Q: What does PBEsol give for ZnNiY$_{2}$O$_{6}$ (C2/m, monoclinic)?
A: The formation energy is -2.33 eV per atom.